First-principles data

Compound & Symmetry & System & Theory & Result & lab value \\
\hline
CuO & P63mc & - & DFT-LDA & density of electronic states g(E) within roughly 0.2 eV on either side of the Fermi level 1.107 states/eV per atom & - \\
ordered Hf$_{0.5}$Zr$_{0.25}$Ti$_{0.25}$N & Pmm2 & - & r2SCAN meta-GGA & density of electronic states g(E) within roughly 0.2 eV on either side of the Fermi level 0.346 states/eV per atom & - \\
intermetallic CoFe & Pm$\bar{3}$m & - & PW91 & density of electronic states g(E) within roughly 0.2 eV on either side of the Fermi level 0.773 states/eV per atom; average Fermi velocity 3.699 10⁵ m/s; spin polarisation of the electronic states near the Fermi level -60.36 %; maximum atom-resolved spin moment 2.667 μ_B & ordered moment = 2.9 μB (for Fe) \\
NiAgCu2 & P-3m1 & - & SCAN & density of electronic states g(E) within roughly 0.2 eV on either side of the Fermi level 0.478 states/eV per atom; average Fermi velocity 5.951 10⁵ m/s; spin polarisation of the electronic states near the Fermi level -29.18 % & - \\
MoIr & P-3m1 & on the lattice of RuIr & GGA-PBEsol & density of electronic states g(E) within roughly 0.2 eV on either side of the Fermi level 0.815 states/eV per atom; average Fermi velocity 4.814 10⁵ m/s; intraband plasma frequency ω$_{p}$ (isotropic average) 6.834 eV; unscreened plasma energy in the basal plane 7.414 eV; ω$_{p}$ ∥ c 5.493 eV; ρ$_{0λ}$ averaged over transport directions 6.268 10⁻¹⁶ Ω m² & - \\
lanthanum aluminum titanium oxide LaAl$_{2}$TiO$_{6}$ & P3m1 & - & LDA+U & density of electronic states g(E) within roughly 0.2 eV on either side of the Fermi level 0.224 states/eV per atom & - \\
alpha-Sr$_{2}$VO$_{4}$ & I4/mmm & - & r2SCAN meta-GGA & density of electronic states g(E) within roughly 0.2 eV on either side of the Fermi level 0.297 states/eV per atom; spin polarisation of the electronic states near the Fermi level 97.78 %; maximum atom-resolved spin moment 1.004 μ_B & - \\
BaPbGe$_{2}$O$_{6}$ & P4/mmm & - & GGA-PBEsol & density of electronic states g(E) within roughly 0.2 eV on either side of the Fermi level 0.166 states/eV per atom; G$_{VRH}$ 114.8 GPa; VRH Young's modulus 280.9 GPa; elastic stiffness constant C$_{11}$ 273.7 GPa; elastic stiffness constant C$_{12}$ 118.3 GPa; elastic stiffness constant C$_{13}$ 115.2 GPa & - \\
SnZnTe2 & P4mm & - & MS2 & density of electronic states g(E) within roughly 0.2 eV on either side of the Fermi level 0.386 states/eV per atom; average Fermi velocity 6.165 10⁵ m/s & - \\
InB$_{3}$N$_{3}$As & P3m1 & - & rSCAN & density of electronic states g(E) within roughly 0.2 eV on either side of the Fermi level 0.140 states/eV per atom & - \\
rock-salt TiN & Fm-3m & - & r2SCAN meta-GGA & density of electronic states g(E) within roughly 0.2 eV on either side of the Fermi level 0.409 states/eV per atom; average Fermi velocity 7.288 10⁵ m/s & - \\
Sn$_{4}$C$_{3}$Ge & R3m & - & rVV10 & density of electronic states g(E) within roughly 0.2 eV on either side of the Fermi level 0.235 states/eV per atom & - \\